DFT results

Calculations on magnesium zinc sulfide (MgZnS₂) (Pmc2₁, orthorhombic) with PBEsol yield a theoretical widest DOS gap near the Fermi level E_F of 2.630 eV and a theoretical HOMO-LUMO energy gap ΔE_HL of 2.630 eV. Calculations on an As_Te center in palladium telluride (PdTe) (R3̄m, rhombohedral) (1 in 14) with r²SCAN+rVV10 yield a density of states N(E) averaged over approximately E_F ± 0.4 eV of 0.481 states/eV per atom. With r2SCAN, we obtain for C₂SiTi (Pmc2₁, orthorhombic) an electron band mass of 0.97 m₀. With r2SCAN, we obtain for intermetallic ScRuGa₅ (P4/mmm, tetragonal) an a of 4.206 Å and a cell parameter along the c axis of 6.668 Å. With BEEF-vdW, we obtain for a (100) film of CdCoOS (about 11 Å thick (on the ordered crystal's own axes)) a magnetization M of 0.5 μB/atom. With r²SCAN+rVV10, we obtain for Ag substituting for W (5-fold site) in La2W2O9 (P-1) (1 in 4) a theoretical HOMO-LUMO energy gap ΔE_HL of 0.670 eV. Calculations on CsRb2Ag3BiSb (R3m) with r2SCAN yield a bulk modulus K of 18 GPa. With LDA, we obtain for a Ge_Al center in intermetallic HfCu₂Al (P6₃/mmc, hexagonal) (1 in 8) (remark: doubtful: it includes the strain energy of another functional's geometry) a substitutional energy of 0.1 eV. With r2SCAN, we obtain for the (010) surface of double perovskite Ca₂O₆OsSc (5.6 Å film) (remark: not the ground state) an ionization potential (IP) of 4.8 eV. With PET-OMat-S (machine-learned potential), we obtain for Mn substituting for Co (site 1 of 2) in C14 TaCo2 (P63/mmc) (1 in 24) a substitutional energy of -0.2 eV. Calculations on the (010) surface of intermetallic Mg₅Rh₆Bi (Cmmm, orthorhombic) (19.8 Å film) with N12 (remark: doubtful: it includes the strain energy of another functional's geometry) yield a γ_surf of 1.8 J m-2. With HSE06, we obtain for ilmenite CdO₃Ti (R3̄, rhombohedral) a median optical excitation energy of 8.523 eV.